hydroxylated wurtzite ZnO(0001) (5.6 bridging OH/nm²), Mo atom (in ClMoO2; bonded to 2 O and Cl, and to 2 O of the surface) of the adsorbed product of the step O-H* + MoO2Cl2 → O-MoO2Cl* + HCl, coverage 0.92 × 10¹⁴ cm⁻² | r²SCAN+rVV10 (remark: the slab has an unscreened polarization field; the product may have lower forms) | min. Mo-O bond distance: 1.69 Å | Mo-O bond length (max): 1.78 Å | r(Mo-Cl): 2.62 Å | shortest Mo–O_surf bond distance: 1.78 Å | d<sub>max</sub>(Mo–O_surf): 2.04 Å | height z (z = 0 at the top heavy atom of the adsorbate-free surface): 1.3 Å
amorphous InGaZnO4 of low density (5.24 g/cm³), Zn atom (bonded to 4 O; 2.74 Å from the defect) at an O vacancy holding two H (charge 0; as two H on metals; the missing O was bonded to 1 In, 1 Ga and 1 Zn; nearest metals Ga at 1.7 Å, Zn at 1.8 Å, In at 2.7 Å, Zn at 2.8 Å and In at 3.5 Å) | DFT (r2SCAN) (remark: not checked against measurements; a learned potential made the glass; with the core hole its sign may differ) | Zn 1s XPS binding energy shift (initial-state approximation) referenced to the mean of all Zn sites in the defect-free film: 0.14 eV | initial-state Zn 1s core-level shift (CLS) from the same atom's binding energy in the pristine structure: -0.26 eV